TlLi7Se2 (I4/mmm) / r²SCAN+rVV10 / width of the clear window above the lowest plasmon 0.47 eV / width of the hyperbolic range of photon energy 1.38 eV / chroma C* 20 / lightness L* 54 / redness a* -15 / yellowness b* -13
AlBa2GeF2 (P6_3/mmc) / r²SCAN+rVV10 / width of the clear window above the lowest plasmon 0.43 eV / width of the hyperbolic range of photon energy 0.50 eV / chroma C* 19 / lightness L* 61 / redness a* 5 / yellowness b* -18